{"formula": "RbV5S8", "sg": "Cm, #8", "xc": "r2SCAN shifted to the HSE06 gap", "calculated absorption onset relative to the band gap [eV]": 0.10, "direct absorption onset at α = 10 μm⁻¹ [eV]": 1.68, "direct contribution to the absorption coefficient at 589 nm [per μm]": 32, "theoretical maximum power conversion efficiency of a 0.5 μm thick solar cell from direct absorption [%]": 29.3}
{"formula": "LaY5N6", "sg": "C2/m, #12", "xc": "r2SCAN shifted to the HSE06 gap", "calculated absorption onset relative to the band gap [eV]": 0.20, "direct absorption onset at α = 10 μm⁻¹ [eV]": 1.49, "direct contribution to the absorption coefficient at 589 nm [per μm]": 17, "theoretical maximum power conversion efficiency of a 0.5 μm thick solar cell from direct absorption [%]": 26.1}
{"formula": "BaBiRuO6", "sg": "P312", "xc": "r2SCAN shifted to the HSE06 gap", "calculated absorption onset relative to the band gap [eV]": 0.06, "direct absorption onset at α = 10 μm⁻¹ [eV]": 2.23, "direct contribution to the absorption coefficient at 589 nm [per μm]": 0.00, "theoretical maximum power conversion efficiency of a 0.5 μm thick solar cell from direct absorption [%]": 18.4}
{"formula": "Mg3ReN4", "sg": "Pmn21, #31", "xc": "r2SCAN shifted to the HSE06 gap", "calculated absorption onset relative to the band gap [eV]": 0.13, "direct absorption onset at α = 10 μm⁻¹ [eV]": 1.11, "direct contribution to the absorption coefficient at 589 nm [per μm]": 6.3, "theoretical maximum power conversion efficiency of a 0.5 μm thick solar cell from direct absorption [%]": 27.1}
{"formula": "Cs3PrEr2Te6", "sg": "C2/m, #12", "xc": "r2SCAN+rVV10 shifted to the HSE06 gap", "remark": "4f levels left out", "calculated absorption onset relative to the band gap [eV]": 0.84, "direct absorption onset at α = 10 μm⁻¹ [eV]": 2.84, "direct contribution to the absorption coefficient at 589 nm [per μm]": 0.00, "theoretical maximum power conversion efficiency of a 0.5 μm thick solar cell from direct absorption [%]": 5.7}
{"formula": "PdTeO3", "sg": "P21/m, #11", "xc": "r2SCAN+rVV10 shifted to the HSE06 gap", "calculated absorption onset relative to the band gap [eV]": 0.76, "direct absorption onset at α = 10 μm⁻¹ [eV]": 3.38, "direct contribution to the absorption coefficient at 589 nm [per μm]": 0.00, "theoretical maximum power conversion efficiency of a 0.5 μm thick solar cell from direct absorption [%]": 6.2}
{"formula": "K2HgMnCl6", "sg": "P-1, #2", "xc": "r2SCAN+U+rVV10 shifted to the HSE06 gap", "calculated absorption onset relative to the band gap [eV]": 0.86, "direct absorption onset at α = 10 μm⁻¹ [eV]": 3.61, "direct contribution to the absorption coefficient at 589 nm [per μm]": 0.00, "theoretical maximum power conversion efficiency of a 0.5 μm thick solar cell from direct absorption [%]": 3.7}
{"formula": "BiCrO4", "sg": "Cmcm, #63", "xc": "r2SCAN+U shifted to the HSE06 gap", "calculated absorption onset relative to the band gap [eV]": 0.16, "direct absorption onset at α = 10 μm⁻¹ [eV]": 3.77, "direct contribution to the absorption coefficient at 589 nm [per μm]": 0.00, "theoretical maximum power conversion efficiency of a 0.5 μm thick solar cell from direct absorption [%]": 11.5}